Calculated properties

formula	space group	case	functional	remark	result
amorphous InGaO_x (In/Ga = 3/1)	-	O atom (bonded to 3 In and 1 Ga; to 4 In without the defect; 3.63 Å from the defect) at interstitial H (charge -1; as a hydroxyl; nearest metals Ga at 2.4 Å, In at 2.4 Å, In at 2.5 Å, In at 2.7 Å and In at 3.5 Å)	r2SCAN	such values missed their lab check; a learned potential made the glass; metals trap two of the electrons, and in HSE06 such forms are almost never as stable as charge +1; includes a lasting rearrangement of the glass	quadrupole coupling C_Q of ¹⁷O 1.29 MHz; field-gradient asymmetry η 0.33
glassy Y2Si2O7	-	reaction Si-O + NH3 → Si-NH2 + H-O of one molecule with one Si-O bond, at one 1.67 Å bond picked as typical, with the attacked Si bonded to 4 O, and the leaving O to 2 Si at an angle of 123° to the bond	rev-vdW-DF2 on r2SCAN+rVV10 geometries	not checked against measurements; a learned potential made the glass; other bonds change too; the search is unsure in glasses with a metal	energy of the molecule beside the bond before it reacts (relative to the free gas and the empty glass) 2.18 eV
monoclinic Hf0.25Zr0.75O2, space group P21/c, doped with magnesium (3.12% of cation sites) and containing 1.56% compensating oxygen vacancies	-	stress-free, one quasi-random Zr24Hf7MgO63 cell	PBEsol	-	mean static permittivity (at fixed strain) 19.8; lowest principal static permittivity (at fixed strain) 16.4; middle principal static permittivity (at fixed strain) 20.6; highest principal static permittivity (at fixed strain) 22.4
amorphous In-Ga-Zn-O (In:Ga:Zn = 1:1:4)	-	H atom (neighbours Zn at 1.71 Å (which has 3 O), Zn at 1.75 Å (3 O), In at 2.30 Å (2 O); nearest O at 2.82 and 2.95 Å) at an O vacancy holding one H (charge 0; as H on metal; the missing O was bonded to 1 In and 2 Zn; nearest metals Zn at 1.8 Å, Zn at 1.9 Å, In at 2.5 Å, Zn at 2.8 Å and In at 3.0 Å)	LAK on r2SCAN geometries	not checked against measurements; a learned potential made the glass; this form is never the stable one in HSE06	isotropic ¹H hyperfine coupling 94 MHz; principal ¹H hyperfine value (smallest in size) 90.0 MHz; principal ¹H hyperfine value (middle in size) 91.0 MHz; principal ¹H hyperfine value (largest in size) 100 MHz
ligand-exchange pathway from ReF6 + SiH2Cl2 to ReHF5 + SiHCl2F in the gas phase	-	-	PBE0-D3(BJ)//ωB97X-D3(BJ)	not checked against measurements; strong spin-orbit coupling is left out	activation enthalpy at 298 K (from separated reactants, doublet path) 74.4 kJ/mol
(101)-oriented α-cristobalite SiO2 with a single-silanol surface concentration of 4.9 × 10¹⁴ cm⁻²	-	C atom (in a molecule with no bond to the surface; bonded to 3 H and C; one of 2 alike) of intact adsorbed acetylacetone (enol), coverage 0.61 per nm²	r2SCAN ΔSCF on r2SCAN+rVV10 geometries	not checked against measurements	core-level C 1s binding-energy shift (relative to C bonded to 3 H and C in gaseous Hacac, a mean over 2 such atoms) -0.18 eV; initial-state part of the C 1s shift (relative to C bonded to 3 H and C in gaseous Hacac, a mean over 2 such atoms) 0.57 eV; final-state (screening) part of the C 1s shift (relative to C bonded to 3 H and C in gaseous Hacac, a mean over 2 such atoms) -0.75 eV
Ia-3 phase of In2O3 with lanthanum incorporated at 1.56% of its indium sites (4.8×10²⁰ dopants per cm³)	-	periodic array of neutral dopants, site beside 6 O, at the undoped r2SCAN lattice, site symmetry 2, no spin-orbit coupling	TASK on r2SCAN geometries	not checked against measurements; another form is close in energy, and other methods may prefer it	number of free carriers per dopant in the host's bands 0.00
diamond cubic silicon	Fd-3m	interstitial Mn adjacent to substitutional Ga, charge 0, spin 2, about Cs symmetry, nucleus: Mn with 9 Si at 2.45 to 2.80 Å and 1 Ga at 2.49 Å, part of the defect and with the most spin	r2SCAN on HSE06 geometries	transition-metal guests' couplings missed their lab check; the orbital term is left out, and may be large	isotropic ⁵⁵Mn hyperfine coupling a -59.6 MHz; axial ⁵⁵Mn hyperfine coupling b (A∥ = a + 2b) -9.54 MHz
RhSi (rhodium silicide)	Pnma	substitutional K impurity at the Rh site	r2SCAN	-	Bader charge of K 0.62 e; magnetic moment of K 0 μB; relaxation volume 16.7 Å³; shortest K-Rh distance 2.62 Å; shortest K-Si distance 2.79 Å
amorphous GaZnO_x (Ga/Zn = 1/2)	-	O atom (bonded to 2 Ga and 1 Zn; 3.51 Å from the defect) at an O vacancy (charge 0; the missing O was bonded to 3 Ga and 1 Zn; nearest metals Ga at 1.6 Å, Ga at 1.7 Å, Ga at 2.1 Å, Zn at 2.4 Å and Ga at 3.1 Å)	HSE06 on r2SCAN geometries	such values missed their lab check; a learned potential made the glass	quadrupole coupling C_Q of ¹⁷O 5.77 MHz
hydroxylated monoclinic HfO2(-111), with 2.3 terminal OH and 2.3 bridging OH per nm²	-	reaction O-H* + VCl4 → O-VCl3* + HCl (first ligand exchange), 1.31 nm² cell	HSE06-D3(BJ)//r2SCAN+rVV10	not checked against measurements	reaction energy (from the separated reactants to the separated products, at the best site found) -2.34 eV
O_i point defect near the interface of a-ZrO2 on a-Al2O3	-	3.2 Å into the amorphous ZrO2 from interface 2, bonded to 2 O at charge +2, bonded to 3 Zr at charge -2	HISS	one site in one model; shallow levels aren't counted; its depth differs with its charge	stable charge with the Fermi level at the VBM of amorphous ZrO2 2 e; stable charge with the Fermi level at the CBM of amorphous ZrO2 -2 e
C	Fd-3m	B on C's site next to Ge on C's site, in its lowest form at each charge	DD-r2SCAN	the pair may not be bound	transition level above valence band (0/-1) 1.71 eV; pressure coefficient of the transition level's height above the valence band (0/-1) 2 meV/GPa; pressure coefficient of the transition level's depth below the conduction band (0/-1) 3 meV/GPa
amorphous Ga-Zn oxide (Ga:Zn = 1:5)	-	12 Ga atoms, defect-free, quenched sample 4	r2SCAN	such values missed their lab check; a learned potential made the glass	mean size of the quadrupole coupling C_Q of ⁷¹Ga (over all) 15.1 MHz
near-interfacial V_O in an amorphous La2O3/SiO2 bilayer, both layers amorphous	-	4.1 Å into the amorphous La2O3 from interface 1, at a site bonded to 4 La	TASK	one site in one model; shallow levels aren't counted; a nearby site is lower; a lower state of another sort isn't counted; a lower structure may be missing	stable charge with the Fermi level at the VBM of amorphous La2O3 2 e; stable charge with the Fermi level at the CBM of amorphous La2O3 0.00 e
zinc-blende GaAs	F-43m	N on As's site next to Zn on Ga's site, charge -1, C3v symmetry, atom: the defect's N, with 3 Ga and 1 Zn as neighbours	r2SCAN	-	single-atom (Einstein) wavenumber (stiffest axis, with all other atoms held) 478 cm-1; single-atom (Einstein) wavenumber (middle axis, with all other atoms held) 478 cm-1; single-atom (Einstein) wavenumber (softest axis, with all other atoms held) 412 cm-1
V_O in a-In-Ga-O (In:Ga = 1:2)	-	180-atom sample no. 3	HISS + transition-state theory with r2SCAN prefactors	a learned potential made the glass; not checked against measurements	activation energy of the defect's diffusivity (charge +2, 100 to 400 °C) 1.50 eV; log10 of the diffusivity's Arrhenius prefactor in cm²/s (charge +2, 100 to 400 °C) 0.8
isolated Sn(ads) at step B (triangular microfacet) of Rh(111)	-	-	transition-state theory on r2SCAN+rVV10 with PBEsol's prefactor	this method missed its lab check on barriers; the slab's magnetism may be an artefact	rate per path of hopping on the terrace (25 °C) 5.2e+09 s⁻¹; rate per path of hopping on the terrace (100 °C) 1.6e+10 s⁻¹; rate per path of hopping on the terrace (250 °C) 6e+10 s⁻¹
the reaction MoCp2Cl2* → Mo(cyclo[CCHCHCHCH])CpCl2* + H* on Mo(110) precovered with 1.7 (Cp) per nm²	-	1.75 nm² cell	RPBE//rev-vdW-DF2	the barrier may be too low, as DFT didn't follow the whole path	energy of the transition state less that on the clean surface, both relative to the gas 0.84 eV
an S vacancy near the interface of amorphous HfO2 on monolayer MoS2	-	1.5 Å into the monolayer MoS2 from interface 1, total charge +2, reaction: H in the S vacancy + H on a nearby anion → the vacancy + H2	r2SCAN+rVV10 + transition-state theory with a kT/h prefactor	one path at one site in one model; the H2 is bound to the site; not checked against measurements	log10 of the zero-point-corrected forward rate per second (at 125 °C) 9.8; log10 of the zero-point-corrected forward rate per second (at 400 °C) 11.3
amorphous InGaO_x (In/Ga = 1/5)	-	O atom (bonded to 1 In and 2 Ga at 1.84 to 2.16 Å), defect-free, quenched sample 5	r2SCAN	such values missed their lab check; a learned potential made the glass	quadrupole coupling C_Q of ¹⁷O 6.31 MHz; field-gradient asymmetry η 0.43
SiH3CH3* → SiH2CH3* + H* on the Si-terminated tetragonal MoSi2(112) surface with 1.8 C6H6/nm² preadsorbed	-	1.65 nm² cell	harmonic transition-state theory on rev-vdW-DF2	this method missed its lab check on clean surfaces' barriers	log10 of the forward rate constant in s⁻¹ (200 °C) 6.1; log10 of the forward rate constant in s⁻¹ (300 °C) 7.1; log10 of the forward rate constant in s⁻¹ (400 °C) 7.7
adsorbed AlFI on the Al-terminated ZrAl3(110) slab in the D0₂₃ structure	-	-	rev-vdW-DF2	-	net Bader charge on the adsorbate -0.72 e; work function change on adsorption (one adsorbate per 1.47 nm²) 0.29 eV; highest harmonic wavenumber of the adsorbate 485 cm-1
V_O near the interface of amorphous SiO2 deposited on monolayer MoS2	-	5.5 Å into the amorphous SiO2 from interface 2, at a site bonded to 2 Si	HSE06+D3(BJ)	one site in one model; a metastable level; not converged with the cell's size; this method missed its lab check	vertical level above valence band of monolayer MoS2 (charge +2 to +1) 1.89 eV; relaxation energy after the vertical transition (charge +2 to +1) 1.90 eV; mass-weighted displacement ΔQ between the charge states (+2/+1) 3.9 amu^½ Å
gas-phase dissociative ionization e⁻ + NiCl2(NCMe) → NiCl(NCMe)⁺ + Cl + 2 e⁻	-	NCMe: acetonitrile	CCSD(T)//ωB97X-D3(BJ)	not checked against measurements	thermochemical threshold energy at 0 K 10.75 eV
sulfur at the [1-10] tilt Σ3 (111) symmetric coincidence-site-lattice grain boundary in BCC W	-	one solute atom per 0.70 nm²	RPBE	the same calculation in r2SCAN missed its lab check	segregation energy from a substitutional site in bulk W (negative if bound) (most stable site) -2.67 eV
Zr at the Cu(111)/B1-TaN(111) CSL interface (Ta termination)	-	most stable site, one solute atom per 0.72 nm², matched at 13:9 surface cells, rotated by 13.9°, TaN strained by -2.3% and -2.3%	r2SCAN	an idealized interface, with no sites tried inside the TaN; the partner has distorted	shortest Zr-Cu distance from the solute 2.58 Å; Bader charge of the Zr solute 1.51 e; Hirshfeld magnetic moment of the Zr solute 0.00 μB; Voronoi volume of the Zr solute 13.2 Å³
amorphous Al2O3 on β-Ga2O3(-201)	-	O atom (bonded to 3 Al at 1.78 to 1.93 Å; 2.3 Å from the defect's centre; 4.6 Å into the amorphous Al2O3 from the other interface) at an O vacancy (charge 0; 5.4 Å into the amorphous Al2O3 from the interface) in a stack	PBEsol ΔSCF on HSE06 geometries	atoms' shifts narrowly missed their lab check; one small model of the interface; the glass has partly ordered; includes this model's interface dipole	core-level O 1s binding-energy shift (relative to the mean line inside the β-Ga2O3 without the defect) -0.49 eV; initial-state part of the O 1s shift (relative to the mean line inside the β-Ga2O3 without the defect) -1.19 eV; final-state (screening) part of the O 1s shift (relative to the mean line inside the β-Ga2O3 without the defect) 0.70 eV
SiO2 on Si(110)	-	Si atom (bonded to 4 Si at 2.34 to 2.36 Å; 3.8 Å from the defect's centre; 6.5 Å into the Si from the other interface) at a Si vacancy (charge -1; spin moment 1 μB; 8.6 Å into the Si from the interface) in a stack	PBEsol ΔSCF on HSE06 geometries	atoms' shifts narrowly missed their lab check; one small model of the interface; the mean of any spin-split line; the frozen core made Si's shifts 12% too large in test molecules	core-level Si 2p binding-energy shift (relative to the same atom without the defect) -0.39 eV
4H-SiC	P63mc	Be on Si's site, 4H polytype, charge -1, spin 1/2, on the hexagonal site of Si, about Cs symmetry, nucleus: C with 1 Be at 1.83 Å and 3 Si at 1.84 to 1.85 Å, 3.23 Å from the atom with the most spin	r2SCAN on HSE06 geometries	-	net spin on the atom (in its Voronoi cell) 0.032 electrons
initially bare Nb(110), after adsorbing 26.1 F per nm²	-	removal of one surface atom as NbF4(g), 0.92 nm² cell	r2SCAN+rVV10	not checked against measurements; a rebuilt layer, which a real surface needn't reach; an upper bound	removal energy (at the easiest site found, with any ligands taken from the surface) 2.47 eV
amorphous In-Ga-Zn-O (In:Ga:Zn = 2:3:1)	-	In atom (neighbours O at 2.11, 2.12, 2.17, 2.27 and 2.30 Å; H at 1.98 Å; nearest metal In at 3.18 Å; 1.97 Å from the defect) at an O vacancy holding one H (charge +1; as H on metal; the missing O was bonded to 3 In; nearest metals In at 2.0 Å, In at 2.1 Å, In at 2.4 Å, Ga at 3.1 Å and Zn at 3.3 Å)	HSE06 ΔSCF on r2SCAN geometries	not checked against measurements; a learned potential made the glass; without the cell's charged background, about 0.2 eV higher per unit of positive charge	core-level In 3d binding-energy shift (relative to its element's mean in the defect-free film) 0.00 eV